Simulation summary

| Formula | Space group | System | Theory | Remark | Calculated band-gap shrinkage [eV] | ΔE$_{VBM}$ (E$_{VBM}$ minus that of the perfect crystal) [eV] | ΔE$_c$ relative to the perfect crystal (positive = higher in energy) [eV] |
|---|---|---|---|---|---|---|---|
| cubic cadmium selenide (CdSe) | F$\bar{4}$3m | twinned slab bounded by two (111) twin boundaries three interplanar spacings apart, both faces together, repeated every 53 Å | DFT-r2SCAN | not checked against measurements; a shift away from the gap comes only from the repetition | -0.005 | 0.004 | 0.008 |
| cubic aluminum nitride (AlN) | F$\bar{4}$3m | (110) antiphase domain boundary with a lateral shift, after sliding sideways from the ideal structure, repeated every 30 Å | DFT-r2SCAN | not checked against measurements; a shift away from the gap comes only from the repetition | 0.127 | 0.199 | 0.072 |
| GaP | P63mc | I3 (T2) stacking fault on (0001), repeated every 51 Å | DFT-r2SCAN | not checked against measurements; a shift away from the gap comes only from the repetition | 0.000 | -0.008 | -0.008 |
| hexagonal silicon carbide (SiC) | P6$_3$mc | I2-type BSF on (0001), repeated every 50 Å | TASK on r2SCAN geometries | not checked against measurements | 0.393 | 0.050 | -0.343 |
| GaN | P63mc | I1 stacking fault on (0001), under 3% compressive strain along the plane's normal, counting the work against that constant stress, repeated every 48 Å | DFT-r2SCAN | not checked against measurements | 0.027 | 0.006 | -0.022 |
| BAs | F-43m | intrinsic stacking fault on (111), under 2% tensile biaxial strain in the plane, repeated every 47 Å | HSE06 on r2SCAN geometries | not checked against measurements; a shift away from the gap comes only from the repetition | -0.027 | -0.014 | 0.012 |
| hexagonal zinc oxide (ZnO) | P6$_3$mc | I2-type BSF on (0001), under 2% compressive biaxial strain in the plane, repeated every 48 Å | TASK on r2SCAN geometries | not checked against measurements | 0.041 | 0.019 | -0.022 |
| BN | F-43m | coherent twin boundary on (111), a rotation twin, under 2% tensile biaxial strain in the plane, repeated every 36 Å | TASK on r2SCAN geometries | not checked against measurements; a shift away from the gap comes only from the repetition | -0.063 | -0.006 | 0.057 |
| Ge | P63/mmc | inclusion of four cubically stacked layers on (0001), both faces together, repeated every 59 Å | DFT-r2SCAN | not checked against measurements; a shift away from the gap comes only from the repetition | -0.030 | -0.021 | 0.008 |
| cubic gallium antimonide (GaSb) | F$\bar{4}$3m | antiphase domain boundary on (110), under 2% compressive biaxial strain in the plane, repeated every 30 Å | DFT-r2SCAN | not checked against measurements | 0.081 | 0.014 | -0.067 |
| cubic aluminum phosphide (AlP) | F$\bar{4}$3m | coherent twin interface on the (111) plane, a rotation twin, repeated every 35 Å | DFT-r2SCAN | not checked against measurements; a shift away from the gap comes only from the repetition | -0.043 | 0.010 | 0.054 |
| InAs | F-43m | coherent twin boundary on (111), a rotation twin, under 2% compressive biaxial strain in the plane, repeated every 36 Å | TASK on r2SCAN geometries | not checked against measurements; a shift away from the gap comes only from the repetition | -0.005 | 0.004 | 0.009 |